wurtz-stannite Ag2HgGeS4
functional: r2SCAN
onset of strong absorption (10 per μm): 2.345 eV
reflectance at 589 nm: 24.96 %
refractive index at 589 nm: 2.949
extinction coefficient at 589 nm: 0.354
refractive index at 193 nm: 2.178
extinction coefficient at 193 nm: 1.410

CdZnSi2O6 (P3m1)
functional: OFR2
onset of strong absorption (10 per μm): 2.869 eV
reflectance at 589 nm: 15.28 %
refractive index at 589 nm: 2.273
extinction coefficient at 589 nm: 0.138
refractive index at 193 nm: 2.176
extinction coefficient at 193 nm: 0.523